{"compound": "a-InGaZnO4 (cooling rate 270 K/ps)", "system": "In atom (bonded to 5 O and 1 H; to 6 O without the defect; 2.29 Å from the defect) at an O vacancy holding one H (charge -1; as H on metal; the missing O was bonded to 2 In and 2 Zn; nearest metals Zn at 1.8 Å, In at 2.1 Å, Zn at 2.1 Å, In at 2.4 Å and Ga at 3.3 Å)", "method": "r²SCAN", "remark": "not checked against measurements; a learned potential made the glass; it may ionize in a larger cell; metals trap two of the electrons, and in HSE06 such forms are almost never as stable as charge +1; without the cell's charged background, about 0.2 eV higher per unit of positive charge; with the core hole its sign may differ", "initial-state In 1s binding-energy shift (relative to its element's mean in the defect-free film) [eV]": 0.03, "initial-state In 1s binding-energy shift (relative to the same atom without the defect) [eV]": 0.27}
{"compound": "amorphous InGaZnO_x (In/Ga/Zn molar ratio 2/1/1)", "system": "In atom (neighbours O at 2.12, 2.18, 2.21 and 2.31 Å; H at 1.74 Å; nearest metal Ga at 3.02 Å; 1.74 Å from the defect) at an O vacancy holding one H (charge -1; as H on metal; the missing O was bonded to 2 In and 1 Ga; nearest metals Ga at 1.5 Å, In at 1.7 Å, In at 2.3 Å, Ga at 3.8 Å and In at 3.9 Å)", "method": "r²SCAN", "remark": "not checked against measurements; a learned potential made the glass; metals trap two of the electrons, and in HSE06 such forms are almost never as stable as charge +1; without the cell's charged background, about 0.2 eV higher per unit of positive charge; with the core hole its sign may differ", "initial-state In 1s binding-energy shift (relative to its element's mean in the defect-free film) [eV]": 0.26, "initial-state In 1s binding-energy shift (relative to the same atom without the defect) [eV]": 0.16}
{"compound": "amorphous In-Ga-Zn oxide (In:Ga:Zn = 1:1:2)", "system": "In atom (bonded to 5 O; to 6 O without the defect; 2.53 Å from the defect) at an O vacancy holding one H (charge -1; as H on metal; the missing O was bonded to 1 In, 1 Ga and 2 Zn; nearest metals Zn at 1.9 Å, Zn at 1.9 Å, In at 2.5 Å, Ga at 2.9 Å and In at 3.4 Å)", "method": "r²SCAN", "remark": "not checked against measurements; a learned potential made the glass; it may ionize in a larger cell; metals trap two of the electrons, and in HSE06 such forms are almost never as stable as charge +1; includes a lasting rearrangement of the glass; without the cell's charged background, about 0.2 eV higher per unit of positive charge; with the core hole its sign may differ", "initial-state In 1s binding-energy shift (relative to its element's mean in the defect-free film) [eV]": 0.13, "initial-state In 1s binding-energy shift (relative to the same atom without the defect) [eV]": 0.36}
{"compound": "amorphous InGaZnO_x (In/Ga/Zn molar ratio 10/1/1)", "system": "In atom (bonded to 6 O; to 5 O without the defect; 2.89 Å from the defect) at interstitial H (charge +1; as a hydroxyl; nearest metals Ga at 2.4 Å, In at 2.6 Å, In at 2.9 Å, In at 3.1 Å and In at 3.3 Å)", "method": "r²SCAN", "remark": "not checked against measurements; a learned potential made the glass; includes a lasting rearrangement of the glass; without the cell's charged background, about 0.2 eV higher per unit of positive charge; with the core hole its sign may differ", "initial-state In 1s binding-energy shift (relative to its element's mean in the defect-free film) [eV]": -0.24, "initial-state In 1s binding-energy shift (relative to the same atom without the defect) [eV]": -0.13}